[LDA on r²SCAN+rVV10 geometries] substrate-free HfO2 film 6 cation layers thick, cut parallel to the (001) plane of the tetragonal P42/nmc crystal, 3.6 × 3.6 × 5.2 Å cell setting, +3% equibiaxial strain, adsorbate-free (remark: not checked against measurements): total energy of the uncleaved crystal at matching strain relative to that of undeformed monoclinic bulk (space group P21/c) = 277.2 meV per cation
[HSE06 on r²SCAN+rVV10 geometries] freestanding (011)-oriented Hf0.5Zr0.5O2 thin film 8 cation layers thick, cut from the ferroelectric orthorhombic Pca2_1 phase, clean slab, biaxial strain of -3%, polar axis along c, alternating Hf/Zr layers (remark: not checked against measurements): total energy of the uncleaved crystal at matching strain relative to that of undeformed monoclinic bulk (space group P21/c) = 141.5 meV per cation